{"formula": "HBr on P-dimer-terminated InP(100)-(2×2) with an H coverage of one per dimer", "case": "molecular adsorption, coverage 0.72 nm⁻²", "xc": "r2SCAN+rVV10", "remark": "at best metastable, as a reacted form is lower in r2SCAN+rVV10", "Bader charge on the adsorbate (net, positive for electron loss) [e]": -0.16, "adsorption-induced change in vacuum level, ΔE_vac [eV]": 0.18}
{"formula": "H-covered diamond(111)", "case": "neutral N atom on C's site, simulation box cross-sectional area: 0.88 nm2", "xc": "RPBE//r2SCAN+rVV10", "remark": "r2SCAN+rVV10 missed its lab check; a carrier lies partly on the slab's underside; a state is metallic, and so sensitive to the k-mesh; may include the trapping of the dopant's carrier", "segregation energy from the eighth atomic layer to the top atomic layer (negative if favourable) [eV]": -0.58, "segregation energy from the eighth atomic layer to the fourth atomic layer (negative if favourable) [eV]": -0.05, "segregation energy from the eighth atomic layer to the top atomic layer, with that site's H gone to the gas as ½ H2 (negative if favourable) [eV]": -3.07}
{"formula": "diamond (C)", "case": "substitutional aluminum neighboring an interstitial hydrogen atom, total spin moment of 0 μB in the 0 charge state and 1 μB in the -1 charge state", "xc": "r2SCAN", "remark": "the pair isn't bound at some charges; this method missed its lab check", "acceptor ionization energy (0/-1) [eV]": 3.70, "(0/-1) defect level below the bottom of the conduction band [eV]": 0.66}
{"formula": "ZrO2(-111) (monoclinic, clean surface)", "case": "ordered monolayer of the amine C6H7N (R-NH2 → RNH2*, R = phenyl)", "xc": "BEEF-vdW on rev-vdW-DF2 geometries", "remark": "this kind of calculation missed its lab check", "surface density that minimises the energy per molecule, of the two values 2.25 and 4.51 [molecules/nm²]": 2.25}